1. orthorhombic C2N4NbTa5 (#38): MACE-MPA-0 (machine-learned potential) formation energy per atom -0.75 eV atom⁻¹
2. LaCoCu2 (R3m): HSE06 hybrid DFT formation energy per atom 0.17 eV atom⁻¹